1. NaZn2GaTe4 (I-42m, No. 121): DD-RSH-CAM with spin-orbit coupling calculated DD-RSH-CAM direct–fundamental gap difference Eg,dir − Eg 0.00 eV
2. Zn2SeCl2 (I-4m2, No. 119): DD-RSH-CAM with spin-orbit coupling calculated DD-RSH-CAM direct–fundamental gap difference Eg,dir − Eg 0.00 eV
3. InGaS3 (Cmc21, No. 36): DD-RSH-CAM with spin-orbit coupling calculated DD-RSH-CAM direct–fundamental gap difference Eg,dir − Eg 0.14 eV
4. ZnBe(SeCN)4 (I-4, No. 82): DD-RSH-CAM with spin-orbit coupling calculated DD-RSH-CAM direct–fundamental gap difference Eg,dir − Eg 0.36 eV
5. CuInCl4 (I-4, No. 82): DD-RSH-CAM with spin-orbit coupling calculated DD-RSH-CAM direct–fundamental gap difference Eg,dir − Eg 0.00 eV
6. CaMgZnN2 (P3m1): DD-RSH-CAM with spin-orbit coupling calculated DD-RSH-CAM direct–fundamental gap difference Eg,dir − Eg 0.00 eV
7. wurtzite BeS: DD-RSH-CAM calculated DD-RSH-CAM direct–fundamental gap difference Eg,dir − Eg 1.61 eV
8. Ba2AsCl (P63/mmc, No. 194): DD-RSH-CAM with spin-orbit coupling calculated DD-RSH-CAM direct–fundamental gap difference Eg,dir − Eg 0.07 eV
9. TlIn2Br3 (Cmcm, No. 63): DD-RSH-CAM with spin-orbit coupling calculated DD-RSH-CAM direct–fundamental gap difference Eg,dir − Eg 0.24 eV
10. Zn2GeSiAs4 (P2221, No. 17): DD-RSH-CAM with spin-orbit coupling calculated DD-RSH-CAM direct–fundamental gap difference Eg,dir − Eg 0.04 eV
11. SrLa4Ti4O15 (P321): DD-RSH-CAM with spin-orbit coupling calculated DD-RSH-CAM direct–fundamental gap difference Eg,dir − Eg 0.02 eV
12. ScInBr6 (R3): DD-RSH-CAM with spin-orbit coupling calculated DD-RSH-CAM direct–fundamental gap difference Eg,dir − Eg 0.00 eV
13. SiCH2Br2 (Ama2, No. 40): DD-RSH-CAM with spin-orbit coupling calculated DD-RSH-CAM direct–fundamental gap difference Eg,dir − Eg 0.06 eV
14. CsSn2IBr4 (I4/mcm, No. 140): DD-RSH-CAM with spin-orbit coupling calculated DD-RSH-CAM direct–fundamental gap difference Eg,dir − Eg 0.10 eV
15. CsAgCdS2 (Cmme, No. 67): DD-RSH-CAM with spin-orbit coupling calculated DD-RSH-CAM direct–fundamental gap difference Eg,dir − Eg 0.26 eV
16. defect chalcopyrite CdGa2Se4: DD-RSH-CAM with spin-orbit coupling calculated DD-RSH-CAM direct–fundamental gap difference Eg,dir − Eg 0.00 eV